DFT results

[transition-state theory on optB88-vdW//r2SCAN+rVV10 (no better than guessing on published processes)] pair of bare Mo(110) and, as its reference, amorphous HfO2 with 6.7 OH/nm², initial uptake of MoO2Cl2 after the inhibitor acetylacetone (enol) (100 Pa; a layer with a one-molecule gap in each cell wherever it stays), partial pressure of the precursor: 10 Pa (remark: r2SCAN+rVV10 missed its lab check on sticking probabilities; first steps on ideal surfaces, not a film's selectivity; one patch of a glass that a learned potential made; this approach missed its lab check on selectivity; uptake on HfO2 is rough; uptake on Mo(110) may be too high): lg of the substrate-to-substrate uptake rate ratio, Mo(110) divided by HfO2, T = 250 °C = 0.0